Computed values

ZrRuTe in F-43m, cubic | DFT-PBEsol (remark: without LO-TO splitting) | highest phonon wavenumber at q = 0 (without LO–TO splitting) 215 cm⁻¹